First-principles data

potassium hydrogen phosphoramidate (P2_1/c) by DFT (r2SCAN) → Vzz at the N nucleus -0.35 ×10²¹ V/m², asymmetry parameter η of the N EFG tensor 0.55, magnitude of e²qQ/h at the N site 0.172 MHz, highest NQR transition frequency for N 0.153 MHz